Computed values

Formula, Case, Theory, Enthalpy of mixing from the two-dimensional end members HfSnS₄ and HfSnSe₄ of the same structure type [meV/atom]
HfSnSeS₃, isolated sheet, DFT (PBE), -6.840